Computed values

* interstitial O near the interface of amorphous HfO2 on amorphous In2O3, 1.7 Å into the amorphous HfO2 from interface 2, bonded to 2 In + 1 O at charge +2, bonded to 2 Hf + 1 In at charge -2: HISS (remark: one site in one model; a metastable level in HSE06; the defect moves or rebonds away from this site; not converged with the cell's size; the same calculation in HSE06 missed its lab check) thermodynamic transition level ε(0/-1) relative to the valence band maximum of amorphous In₂O₃ 2.42 eV
* HCHO adsorbed on Mo(110) precovered with 8.9 Cl per nm², 1.12 nm² cell: r²SCAN+rVV10//rev-vdW-DF2 (remark: the same calculation in rev-vdW-DF2 missed its lab check on clean surfaces; the layer rearranges into a higher form than its reference, and a lower one may exist) Ead (negative = bound) -0.96 eV, adsorption energy relative to that on the clean surface (positive = destabilized) 1.72 eV
* aq. reaction producing CH₃COOH + GeF₂(OH)(OSiH₃) from CH₃C(O)OOH + GeF₂(OH)(SiH₃), 1 mol dm⁻³ in pure water, undissociated forms, no explicit solvent: r²SCAN-D4/SMD//B3LYP-D4 (remark: checked against only a few measurements) change in Gibbs energy on reaction at 25 °C -403.6 kJ/mol
* surface-hydroxylated (0001) α-Al₂O₃ (areal density of bridging OH = 15.3 nm⁻²), C atom (in C2H5Ga; bonded to 3 H and C) of the adsorbed product of the step O-H* + O-GaEt2* → (O)2GaEt* + C2H6 (earlier: GaEt3 binds at O-H and loses Et as C2H6), areal coverage of 0.73 per square nanometer: r²SCAN+rVV10 (remark: the product may have lower forms) smallest bond length d(C–H) 1.09 angstrom, longest C-H bond distance 1.10 angstrom, r(C-C) 1.53 angstrom, Δz above the uppermost heavy atom of the adsorbate-free surface 3.2 angstrom
* layered hexagonal (held flat) AlN with Li on 2.08% of the cation sites and Si on 4.17% of the cation sites, stress-free, one quasi-random Al45Si2LiN48 cell: HSE06 on r²SCAN+rVV10 geometries (remark: not checked against measurements) ΔE vs. wurtzite (B4) 214.9 meV per formula unit
* Al(N(CH₃)₂)Cl₂* decomposition to Al(N(CH₃)₂)Cl* + Cl* over the Al/Ru-terminated (110) surface of RuAl: rev-vdW-DF2 dTS(Al-Cl), breaking bond 2.34 angstrom, modulus of the imaginary harmonic frequency of the transition structure on a rigid slab 29 cm⁻¹, net QTAIM charge on the adsorbate in the transition state -0.04 e, change in forward activation energy on including zero-point energy 0.10 eV
* 4H-SiC [P63mc], As on Si's site next to Cl on C's site, 4H polytype, charge -1, C1 but nearly Cs symmetry, atom: the defect's Cl, with 3 Si as neighbours: PBEsol at r²SCAN's lattice Einstein frequency along the stiffest axis (all other atoms fixed) 302 cm⁻¹
* (101)-oriented α-cristobalite SiO₂ with 4.9 × 10¹⁴ surface F atoms/cm², surface F atom (bonded to Zr of the adsorbate; 0.7 Å above the adsorbate-free surface's top heavy atom) beside reacted ZrCp(NMe2)3 (split into C9H17FN2Zr (with F from the slab, with no bond to the surface) and C2H6N (on Si)), areal coverage of 0.61 per square nanometer: r²SCAN+rVV10 (remark: other products may be lower) r(F_surf–Zr_ads) 1.98 angstrom